Hg2Mg3Se3Te2 (space group Cm) / PBEsol / mean electron mass: 0.09 m_e
monoclinic AlGa2ScN4 (space group Pm), at 4 GPa / r²SCAN / mean electron mass: 0.29 m_e
rhombohedral B5AlN4P2 (space group R3), +1% biaxial strain in the (0001) plane / GFN1-xTB (tight binding) / mean electron mass: 0.60 m_e
Sr2AlNbO6 (space group Fm-3m) / PBEsol / mean electron mass: 0.85 m_e
monoclinic WO3 (space group P21/c), +1.5% shear strain between [010] and [001] / PBEsol / mean electron mass: 0.38 m_e; vs measured: unstrained WO3 (P21/c): electron mass = 0.9 m_e (298 K, approximate value)
tetragonal HfRb2ClBr5 (space group I4mm) / TASK (remark: doubtful) / mean electron mass: 1.94 m_e
La2PbI2 (space group R-3m), -1% biaxial strain in the (001) plane / r2SCAN+rVV10 (remark: doubtful) / mean electron mass: 0.33 m_e
orthorhombic CuC2N3 (space group Cmcm), +1.2% shear strain between [001] and [100] / rev-vdW-DF2 / mean electron mass: 0.38 m_e
tetragonal CdRbCl2Br (space group P4/mmm) / HSE06 / mean electron mass: 0.24 m_e
monoclinic BiCsF4 (space group C2) / r²SCAN (remark: doubtful) / mean electron mass: 1.38 m_e
C22F14 (space group C2/m) / rVV10 (remark: doubtful) / mean electron mass: 1.42 m_e
ScSb3Se4Te2, two-dimensional (2D) nanosheet, +3% uniaxial strain in its plane, at right angles to a shortest lattice vector / PBEsol / mean electron mass: 0.17 m_e
tetragonal SrLi2GeSe4 (space group I-42m), at 1 GPa / AM05 / mean electron mass: 0.37 m_e
monoclinic PbTl2HgBr4 (space group C2/m), -1.5% biaxial strain in the (100) plane, other dimensions held / GLLB-SC / mean electron mass: 0.36 m_e
LiYTi2O6 (space group R3) / GLLB-SC / mean electron mass: 2.99 m_e
LiCdInSe3 (space group Cm), +3% biaxial strain in the (010) plane, other dimensions held / r²SCAN / mean electron mass: 0.18 m_e
cubic MnKCl3 / PBEsol (remark: doubtful) / mean electron mass: 2.60 m_e
orthorhombic SnGe2SiO8 (space group Cmmm), -0.8% uniaxial strain along [010] / r²SCAN / mean electron mass: 0.28 m_e
C24H28N2O4 (space group C2/c) / r2SCAN+D3(BJ) / mean electron mass: 1.81 m_e
BeAsP (space group Pna21) / HSE06 / mean electron mass: 0.42 m_e
orthorhombic CuInCaS3 (space group Cmcm) / PBEsol / mean electron mass: 0.58 m_e
tetragonal Sn2SrBa2O7 (space group I4/mmm) / r²SCAN / mean electron mass: 0.36 m_e
triclinic C17H22B10 (space group P-1), at 0.5 GPa / rVV10 (remark: doubtful) / mean electron mass: 4.54 m_e
In4GaP5 (space group I-4) / PBEsol / mean electron mass: 0.06 m_e
fcc Ar / HSE06+D3 / mean electron mass: 0.61 m_e; vs measured: electron mass = 0.45 m_e (solid, from Wannier series of methyl iodide impurity, impurity absorption spectra)
melilite-type CdBa2Ge2O7 / r²SCAN / mean electron mass: 0.39 m_e
triclinic AuAg3O6 (space group P1) / TM / mean electron mass: 0.88 m_e
tetragonal TiZnO3 (space group I4/mcm) / WC / mean electron mass: 0.30 m_e
wolframite WNiO4, at 6 GPa / r²SCAN / mean electron mass: 0.99 m_e
orthorhombic Al4Ga2LuP7 (space group Imm2) / r²SCAN / mean electron mass: 1.90 m_e
tetragonal Al3CuAs2Te2 (space group P-4m2) / HSE06 / mean electron mass: 0.39 m_e
triclinic HgZn2Se3 (space group P1) / r2SCAN+rVV10 / mean electron mass: 0.15 m_e